{"compound": "aminated monoclinic HfO2(001), with 3.8 bridging NH2 and 3.8 bridging OH per nm²", "system": "reaction N-H* + Ru(tmm)(CO)3 → N-Ru(CO)3(tmm·H)* (Ru(tmm)(CO)3 = tricarbonyl(trimethylenemethane)ruthenium), 1.06 nm² cell, gas at 10 Pa", "method": "transition-state theory on r2SCAN+rVV10", "remark": "this method missed its lab check on sticking probabilities; a lower, reacted state exists; the slab has a lower form; with estimated vibrations", "log10 of the prefactor of the reaction from the adsorbed state in s⁻¹ (250 °C)": 13.6, "log10 of the rate constant of the reaction from the adsorbed state in s⁻¹ (250 °C)": -1.0}
{"compound": "clean TiN (100) facet", "system": "bis(ethylcyclopentadienyl)ruthenium adsorbed on a full inhibitor layer of methanesulfonic acid (bound by MeSO3H → CH3SO3* + ½ H2; 5.6 per nm²), cell footprint 1.78 nm², gas pressure set to 10 Pa", "method": "transition-state theory on r2SCAN+rVV10", "remark": "not checked against measurements; with estimated vibrations", "log10 of the equilibrium fractional coverage by the intact molecule, ignoring reactions (250 °C)": -8.7}